[r2SCAN+rVV10] monoclinic KHSO4 (potassium acid sulfate) (No. 4): theoretical density = 2.51 g/cc, cohesive energy per atom = 4.23 eV per atom [experiment: KHSO4 (Pbca): density 2320 kg/m³ (298 K)]
[PBE] Ti2V3ZnSb3 (P63/mcm): theoretical density = 7.45 g/cc, cohesive energy per atom = 4.18 eV per atom, N(EF) = 0.85 per eV per atom